DFT results

Task: estimate the rev-vdW-DF2 result for an ordered monolayer of the alcohol C18H38O (R-OH → RO* + H*, R = octadecyl, H* on a surface anion) on bare tetragonal SrTiO3(001), SrO-ended (packing density 4.95 molecules/nm², 3 per supercell) (remark: this kind of calculation missed its lab check; such changes were mostly too negative).
Answer: work function change upon coating (vacuum level shift, no band bending) 1.78 eV

Q: What does r2SCAN+rVV10 on rev-vdW-DF2 geometries give for an ordered monolayer of the phosphonic acid C6H7O3P (R-PO(OH)2 → RPO3* + H2, R = phenyl) on clean Ta(110) (packing density 4.35 molecules/nm², 2 per supercell) (remark: this kind of calculation missed its lab check; such changes were mostly too negative)?
A: The work function shift ΔΦ on coating is -2.45 eV.

Q: What does rev-vdW-DF2 give for an ordered monolayer of the carboxylic acid C12H25NO2 (R-COOH → RCOO* + H*, R = 11-aminoundecyl, H* on a surface anion) on bare rutile SnO2(110) (packing density 2.33 molecules/nm², 1 per supercell) (remark: this kind of calculation missed its lab check; sensitive to the slab's thickness; such changes were mostly too negative)?
A: The work function change upon coating (vacuum level shift, no band bending) is -2.47 eV.

Q: What does BEEF-vdW on rev-vdW-DF2 geometries give for an ordered monolayer of the alcohol C8H18O (R-OH → RO* + H*, R = octyl, H* on a surface anion) on adsorbate-free GaN(10-10) (packing density 3.04 molecules/nm², 1 per supercell) (remark: this kind of calculation missed its lab check; such changes were mostly too negative)?
A: The work function change upon coating (vacuum level shift, no band bending) is 0.05 eV.

Task: estimate the optB88-vdW on rev-vdW-DF2 geometries result for an ordered monolayer of the phosphonic acid C12H27O3P (R-PO(OH)2 → RPO3H* + ½ H2, R = dodecyl) on clean Ti(0001) (packing density 3.85 molecules/nm², 2 per supercell) (remark: this kind of calculation missed its lab check; r2SCAN+rVV10's magnetism here may be an artefact; such changes were mostly too negative; noisy by about 0.05 eV; a packing that reacted further is lower, so the layer may not last; without spin, though the layer may be magnetic).
Answer: work function shift ΔΦ on coating -2.05 eV

Task: estimate the BEEF-vdW on rev-vdW-DF2 geometries result for an ordered monolayer of C6H6O (R-OH → RO* + H*, R = phenyl, H* on a surface anion) on adsorbate-free MgO(100) (packing density 3.79 molecules/nm², 2 per supercell) (remark: this kind of calculation missed its lab check; such changes were mostly too negative; protons moved, so the layer isn't quite the equation's product).
Answer: work function change upon coating (vacuum level shift, no band bending) 0.77 eV

Q: What does rev-vdW-DF2 give for an ordered monolayer of the thiol C7H8S (R-SH → RS* + ½ H2, R = benzyl) on adsorbate-free RuAl(110) (packing density 3.99 molecules/nm², 2 per supercell) (remark: this kind of calculation missed its lab check; r2SCAN+rVV10's magnetism here may be an artefact; such changes were mostly too negative)?
A: The work function shift ΔΦ on coating is -1.10 eV.

Task: estimate the optB88-vdW on rev-vdW-DF2 geometries result for an ordered monolayer of the thiol C12H26S (R-SH → RS* + H*, R = dodecyl, H* on a surface anion) on unpassivated (0001) face of hexagonal La2O3 (packing density 4.99 molecules/nm², 2 per supercell) (remark: this kind of calculation missed its lab check; such changes were mostly too negative; includes a rearrangement of the surface).
Answer: work function change upon coating (vacuum level shift, no band bending) -0.22 eV

Q: What does rev-vdW-DF2 give for an ordered monolayer of the carboxylic acid C11H5F17O2 (R-COOH → RCOO* + ½ H2, R = 1H,1H,2H,2H-perfluorodecyl) on clean Ag(111) (packing density 3.47 molecules/nm², 1 per supercell) (remark: this kind of calculation missed its lab check; such changes were mostly too negative)?
A: The work function shift ΔΦ on coating is 1.50 eV.

Task: estimate the BEEF-vdW on rev-vdW-DF2 geometries result for an ordered monolayer of the thiol C7H8S (R-SH → RS* + ½ H2, R = benzyl) on clean Ir(111) (packing density 4.49 molecules/nm², 2 per supercell) (remark: this kind of calculation missed its lab check; such changes were mostly too negative).
Answer: work function shift ΔΦ on coating -1.86 eV

Task: estimate the rev-vdW-DF2 result for an ordered monolayer of the carboxylic acid C7HF5O2 (R-COOH → RCOO* + H*, R = pentafluorophenyl, H* on a surface anion) on adsorbate-free Cu2O(111) (packing density 3.23 molecules/nm², 2 per supercell) (remark: this kind of calculation missed its lab check; such changes were mostly too negative; a non-stoichiometric surface may be more stable; includes a rearrangement of the surface).
Answer: work function change upon coating (vacuum level shift, no band bending) 0.68 eV

Q: What does optB88-vdW on rev-vdW-DF2 geometries give for an ordered monolayer of the phosphonic acid C10H6F17O3P (R-PO(OH)2 → RPO3H* + H*, R = 1H,1H,2H,2H-perfluorodecyl, H* on a surface anion) on bare α-Al2O3(1-102) (2.74 molecules per nm², 2 per cell) (remark: this kind of calculation missed its lab check; such changes were mostly too negative; protons moved, so the layer isn't quite the equation's product)?
A: The work function change upon coating (vacuum level shift, no band bending) is 0.79 eV.

Task: estimate the BEEF-vdW on rev-vdW-DF2 geometries result for an ordered monolayer of the phosphonic acid C18H39O3P (R-PO(OH)2 → RPO3* + H2, R = octadecyl) on clean Au(111) (packing density 3.43 molecules/nm², 1 per supercell) (remark: this kind of calculation missed its lab check; such changes were mostly too negative; without the herringbone reconstruction).
Answer: work function shift ΔΦ on coating 0.23 eV

Q: What does BEEF-vdW on rev-vdW-DF2 geometries give for an ordered monolayer of the amine C6H7N (R-NH2 → RNH2*, R = phenyl) on clean Re(0001) (packing density 3.81 molecules/nm², 2 per supercell) (remark: this kind of calculation missed its lab check; such changes were mostly too negative; not every molecule is bonded to the surface; a ring has leant over, and binds through its carbons)?
A: The work function shift ΔΦ on coating is -1.95 eV.

Q: What does optB88-vdW on rev-vdW-DF2 geometries give for an ordered monolayer of the thiol C6H6S (R-SH → RS* + H*, R = phenyl, H* on a surface anion) on adsorbate-free RuO2(110) (packing density 5.1 molecules/nm², 2 per supercell) (remark: this kind of calculation missed its lab check; r2SCAN+rVV10's magnetism here may be an artefact; such changes were mostly too negative; noisy by about 0.05 eV; without spin, though the layer may be magnetic)?
A: The work function shift ΔΦ on coating is -2.04 eV.

Q: What does r2SCAN+rVV10 on rev-vdW-DF2 geometries give for an ordered monolayer of the alkene C8H7F9 (Ge-H* + R-CH=CH2 → Ge-CH2CH2R*, R = 1H,1H,2H,2H-perfluorohexyl) on (2×1) phase of H on Ge(100) with all dimers doubly occupied (one H per dimer atom) (packing density 3.13 molecules/nm², 2 per supercell) (remark: this kind of calculation missed its lab check; such changes were mostly too negative)?
A: The work function change upon coating (vacuum level shift, no band bending) is 0.09 eV.

Task: estimate the rev-vdW-DF2 result for an ordered monolayer of the phosphonic acid C4H11O3P (R-PO(OH)2 → RPO3* + H2, R = butyl) on adsorbate-free NiAl(110) (packing density 4.33 molecules/nm², 1 per supercell) (remark: this kind of calculation missed its lab check; such changes were mostly too negative).
Answer: work function shift ΔΦ on coating -2.10 eV

Q: What does r2SCAN+rVV10 on rev-vdW-DF2 geometries give for an ordered monolayer of the phosphonic acid C4H11O3P (R-PO(OH)2 → RPO3H* + H*, R = butyl, H* on a surface anion) on bare AlN(10-10) (3.24 molecules per nm², 1 per cell) (remark: this kind of calculation missed its lab check; such changes were mostly too negative; protons moved, so the layer isn't quite the equation's product)?
A: The work function change upon coating (vacuum level shift, no band bending) is 0.81 eV.

Q: What does BEEF-vdW on rev-vdW-DF2 geometries give for an ordered monolayer of the carboxylic acid C7H5F9O2 (R-COOH → RCOO* + ½ H2, R = 1H,1H,2H,2H-perfluorohexyl) on clean Al(111) (packing density 2.9 molecules/nm², 1 per supercell) (remark: this kind of calculation missed its lab check; such changes were mostly too negative; a thicker slab binds a little more weakly)?
A: The work function shift ΔΦ on coating is -0.46 eV.

Task: estimate the BEEF-vdW on rev-vdW-DF2 geometries result for an ordered monolayer of the sulfonic acid C10H5F17O3S (R-SO3H → RSO3* + H*, R = 1H,1H,2H,2H-perfluorodecyl, H* on a surface anion) on clean monoclinic HfO2(001) (packing density 1.9 molecules/nm², 1 per supercell) (remark: this kind of calculation missed its lab check; such changes were mostly too negative; the surface may rebuild to a lower form; includes a rearrangement of the surface).
Answer: work function change upon coating (vacuum level shift, no band bending) -0.25 eV

Task: estimate the BEEF-vdW on rev-vdW-DF2 geometries result for an ordered monolayer of the carboxylic acid C13H26O2 (R-COOH → RCOO* + H*, R = dodecyl, H* on a surface anion) on bare β-Ga2O3(010) (packing density 1.46 molecules/nm², 1 per supercell) (remark: this kind of calculation missed its lab check; such changes were mostly too negative).
Answer: work function change upon coating (vacuum level shift, no band bending) -1.21 eV

Task: estimate the rev-vdW-DF2 result for an ordered monolayer of the aminosilane C8H21NSi (O-H* + R-SiMe2(NMe2) → O-SiMe2R* + HNMe2, R = butyl) on hexagonal 4H-SiC(0001) with one OH per top-layer Si (packing density 3.05 molecules/nm², 1 per supercell) (remark: this kind of calculation missed its lab check; on the hexagonally stacked one of this polytype's two terraces; such changes were mostly too negative; the uncoated slab has two close forms, which differ in work function; the reference surface relaxed to a lower form).
Answer: work function change upon coating (vacuum level shift, no band bending) -0.26 eV

Q: What does rev-vdW-DF2 give for an ordered monolayer of the carboxylic acid C7H5F9O2 (R-COOH → RCOO* + ½ H2, R = 1H,1H,2H,2H-perfluorohexyl) on clean Mo(110) (packing density 2.86 molecules/nm², 1 per supercell) (remark: this kind of calculation missed its lab check; such changes were mostly too negative; a carboxylate has bent over, and binds through its carbon too)?
A: The work function shift ΔΦ on coating is 0.65 eV.

Task: estimate the r2SCAN+rVV10 on rev-vdW-DF2 geometries result for an ordered monolayer of the amine C6H7N (R-NH2 → RNH2*, R = phenyl) on clean Cu(100) (packing density 3.94 molecules/nm², 2 per supercell) (remark: this kind of calculation missed its lab check; such changes were mostly too negative; not every molecule is bonded to the surface).
Answer: work function shift ΔΦ on coating -1.20 eV

Q: What does rev-vdW-DF2 give for an ordered monolayer of the phosphonic acid C12H24F3O3P (R-PO(OH)2 → RPO3H* + ½ H2, R = 12,12,12-trifluorododecyl) on bare Co(0001) (3.81 molecules per nm², 1 per cell) (remark: this kind of calculation missed its lab check; such changes were mostly too negative)?
A: The work function shift ΔΦ on coating is -0.17 eV.

Q: What does BEEF-vdW on rev-vdW-DF2 geometries give for an ordered monolayer of the thiol C11H24S (R-SH → RS* + H*, R = undecyl, H* on a surface anion) on bare rutile TiO2(110) (packing density 2.61 molecules/nm², 1 per supercell) (remark: this kind of calculation missed its lab check; sensitive to the slab's thickness; such changes were mostly too negative)?
A: The work function change upon coating (vacuum level shift, no band bending) is -0.61 eV.

Q: What does BEEF-vdW on rev-vdW-DF2 geometries give for an ordered monolayer of the carboxylic acid C19H38O2 (R-COOH → RCOO* + H*, R = octadecyl, H* on a surface anion) on bare rutile GeO2(110) (packing density 3.74 molecules/nm², 2 per supercell) (remark: this kind of calculation missed its lab check; sensitive to the slab's thickness; such changes were mostly too negative)?
A: The work function change upon coating (vacuum level shift, no band bending) is -2.41 eV.

Q: What does BEEF-vdW on rev-vdW-DF2 geometries give for an ordered monolayer of the thiol C6H5F9S (R-SH → RS* + H*, R = 1H,1H,2H,2H-perfluorohexyl, H* on a surface anion) on bare monoclinic ZrO2(-111) (3.38 molecules per nm², 3 per cell) (remark: this kind of calculation missed its lab check; such changes were mostly too negative; protons moved, so the layer isn't quite the equation's product)?
A: The work function change upon coating (vacuum level shift, no band bending) is 0.23 eV.

Q: What does rev-vdW-DF2 give for an ordered monolayer of the alcohol C4H10O (R-OH → RO* + ½ H2, R = butyl) on adsorbate-free TiN(100) (packing density 3.74 molecules/nm², 1 per supercell) (remark: this kind of calculation missed its lab check; such changes were mostly too negative)?
A: The work function shift ΔΦ on coating is 0.01 eV.

Task: estimate the r2SCAN+rVV10 on rev-vdW-DF2 geometries result for an ordered monolayer of the phosphonic acid C8H19O3P (R-PO(OH)2 → RPO3H* + ½ H2, R = octyl) on bare WC(0001), ending in W (4.55 molecules per nm², 1 per cell) (remark: this kind of calculation missed its lab check; such changes were mostly too negative).
Answer: work function shift ΔΦ on coating -3.06 eV

Q: What does r2SCAN+rVV10 on rev-vdW-DF2 geometries give for an ordered monolayer of the carboxylic acid C8H8O2 (R-COOH → RCOO* + H*, R = benzyl, H* on a surface anion) on wurtzite ZnO, clean (10-10) surface (packing density 3.98 molecules/nm², 2 per supercell) (remark: this kind of calculation missed its lab check; such changes were mostly too negative)?
A: The work function change upon coating (vacuum level shift, no band bending) is -0.36 eV.

Q: What does r2SCAN+rVV10 on rev-vdW-DF2 geometries give for an ordered monolayer of the sulfonic acid C4H10O3S (R-SO3H → RSO3* + ½ H2, R = butyl) on clean Pt(111) (packing density 4.28 molecules/nm², 2 per supercell) (remark: this kind of calculation missed its lab check; such changes were mostly too negative; includes a rearrangement of the surface)?
A: The work function shift ΔΦ on coating is -1.31 eV.